Simulation summary

Crystal & System & Method & Remark & Transition-state energy relative to the gas-phase reactant [eV] \\
\hline
CH$_3$CH(CH$_3$)OH* → CH$_3$CH(CH$_3$)O* + H* on Rh(111) at a MeCp precoverage of 1.9 nm⁻² & 1.57 nm² surface supercell & rev-vdW-DF2 & this method missed its lab check on clean surfaces' barriers; any barrier to entering the layer is left out & -0.09 \\
the reaction BH3* → BH2* + H* on Mo(110) precovered with 2.3 acac per nm² & 1.75 nm² cell, acac: acetylacetonate & rev-vdW-DF2 & this method missed its lab check on clean surfaces' barriers; the layer has a lower arrangement that the search missed; the barrier may be too high, as the path starts above the reactants' lowest state; any barrier to entering the layer is left out & -2.47 \\
the reaction HI* → H* + I* on Ru(0001) precovered with 1.9 chd per nm² & 1.59 nm² cell, chd: 1,3-cyclohexadiene & optB88-vdW//rev-vdW-DF2 & the same calculation in rev-vdW-DF2 missed its lab check on clean surfaces' barriers; any barrier to entering the layer is left out; the saddle is mainly another motion than the bond's breaking; the top lies below the separated reactants or products & -0.77 \\
surface reaction NH$_3$(ads) → NH$_2$(ads) + H(ads) on Ir(211) precovered with 1.6 ethylcyclopentadienyl groups per nm² & 1.82 nm² surface supercell & rev-vdW-DF2 & this method missed its lab check on clean surfaces' barriers; any barrier to entering the layer is left out & -0.24 \\
reaction TiCpCl3* → TiCl3* + (Cp)* on Si-terminated C54-TiSi2(111) precovered with 13.9 H per nm² & 1.36 nm² surface supercell & RPBE//rev-vdW-DF2 & the surface itself rearranges; may include a further rebuilding of the surface; the path may rise further; a lower path may have been missed; only an estimate, as no saddle converged & 2.57 \\